BaO9Sr2Ti3 in P-3m1
functional: DFT-LDA
mixing energy relative to BaTiO3 and SrTiO3 in the Pm-3m structure: 4.947 meV per atom